Calculated properties

Formula	Space group	System	Functional	Density of states within about 0.4 eV of the Fermi level [states/eV per atom]
Ca3Cu8Ga3	P-1	neutral Ca vacancy (V_Ca) (4-fold site), 28-atom cell	r²SCAN	0.399
Mg2ScPd2	P-3m1	Ag on the Mg site (Ag_Mg), 1 in 12	TM	0.537